crystal; space group; system; functional; remark; result
hexagonal lanthanum sesquioxide; P-3m1; Si_La-H_i pair, ground-state structure at each charge state q; DD-r²SCAN; not checked against measurements; "relaxation volume in charge state +2 with the Fermi level at the valence band maximum 1.3 Å^3; relaxation volume of the defect with charge +2, electron chemical potential at the CBM 2.3 Å^3; change in formation energy per unit tensile biaxial strain in the (001) plane for charge state +2 with the Fermi level at the valence band maximum 263 meV/%; strain sensitivity of the defect formation energy under [100] uniaxial tensile stress, signed minimum over orientations (q = +2, Fermi level at VBM) 6 meV/%; upper limit over orientations of the formation energy vs. tensile strain slope, uniaxial stress along [100], charge +2, Fermi energy at the valence band edge 73 meV/%"
the gas-phase reaction HfCp(NMe2)3 + NH3 → HfCp(NH2)(NMe2)2 + HNMe2; -; -; PBE0-D3(BJ); -; "modulus of the imaginary harmonic frequency of the transition structure 1141 cm⁻¹; internuclear distance of the partially broken N-H bond in the activated complex 1.254 Å; internuclear distance of the partially broken Hf-N bond in the activated complex 2.340 Å; internuclear distance of the partially formed N-H bond in the activated complex 1.314 Å; internuclear distance of the partially formed Hf-N bond in the activated complex 2.339 Å"
ditungsten nitride (W2N); I41/amd; -; DFT-r2SCAN; -; "mean net Bader charge per W atom 0.84 e; mean net Bader charge per N atom -1.68 e"
single In atom on freestanding InSe monolayer with one Se vacancy in the top Se layer; -; in its adsorbed configuration, reached from the upper face; r²SCAN+rVV10; this method missed its lab check; atom height above the monolayer mid-plane 4.29 Å
bare Mo(110) slab; -; "C atom (bonded to 3 H and C; one of 3 alike) of intact adsorbed tBuCOOH, 0.89 nm⁻² coverage"; PBEsol ΔSCF on r²SCAN+rVV10 geometries; its lab check passed, but had no case like this; Fermi-referenced C 1s XPS binding energy calibrated to a single measured peak 284.48 eV
corundum (aluminum(III) oxide); -; Fe_Al, total magnetization (μB): 4 for q = +1, 5 for q = 0, metastable minimum for q = +1; HISS; such values missed their lab check; "E_rel (q = +1, from the q = 0 geometry) 1.18 eV; Huang-Rhys parameter for charge state +1, from the relaxed geometry of charge state 0 17; effective phonon energy at charge +1, +1/0 configuration coordinate 61 meV; E_rel (q = 0, from the q = +1 geometry) 1.47 eV; Huang-Rhys parameter for charge state 0, from the relaxed geometry of charge state +1 20; effective phonon energy at charge 0, +1/0 configuration coordinate 65 meV"
aluminium nitride (AlN); -; C_N-H_i pair, charge 0, atom: C with 1 H at 1.09 Å and 4 Al at 1.94 to 1.99 Å, part of the defect; PBEsol ΔSCF on r²SCAN geometries; such values missed their lab check; C 1s core-level binding energy shift relative to substitutional C on the N site in charge state -1 2.17 eV
cation-deficient wurtzite Al0.75Sc0.25N with 4.17% of cation sites vacant to compensate O on 12.5% of anion sites; -; fully relaxed Al34Sc12N42O6 supercell, one special quasi-random structure; r²SCAN+rVV10; -; "unit-cell volume per cation site 22.44 Å^3; c-to-a ratio 1.540; average internal parameter u 0.3958"
amorphous In-Ga-Zn-O (In:Ga:Zn = 5:1:3); -; "O atom (neighbours Zn at 1.84 Å (which has 4 O), In at 2.07 Å (5 O), In at 2.12 Å (5 O); 3.06 Å from the defect) at an O vacancy holding one H (charge +1; as H on metal; the missing O was bonded to 3 In and 1 Zn; nearest metals In at 1.9 Å, In at 2.5 Å, In at 2.5 Å, Zn at 2.6 Å and In at 3.3 Å)"; LAK on r²SCAN geometries; "such values missed their lab check; a learned potential made the glass; includes a lasting rearrangement of the glass"; "¹⁷O quadrupole coupling constant (C_Q) 4.75 MHz; EFG asymmetry parameter η 0.30"
a-SiO2 (4.1 OH/nm²); -; intact adsorbed AlMe3, 0.69 nm⁻² coverage; r²SCAN on r²SCAN+rVV10 geometries; "one small patch, and a learned potential made the glass; the surface is metastable, as it has a lower form; at best metastable, as a reacted form is lower"; adsorbate-induced vacuum level shift relative to the adsorbate-free surface 0.50 eV
gallium mononitride (GaN); -; V_N-H_i pair, charge +1, spin 1/2, about Cs symmetry, nucleus: Ga with 1 H at 1.79 Å and 3 N at 1.90 to 1.93 Å, 3.43 Å from the atom with the most spin; PBEsol on HSE06 geometries; this charge is never the stable one; "CQ(⁶⁹Ga) 52.7 MHz; Voronoi atomic spin population ρ 0.012 electrons"
zinc monoxide (ZnO); -; Sb_Zn, charge +1, atom: O with 1 Sb at 2.04 Å and 3 Zn at 2.08 to 2.09 Å, 2.0 Å from the defect; PBEsol ΔSCF on r²SCAN geometries; such values missed their lab check; O 1s binding energy shift with respect to the pristine bulk 0.96 eV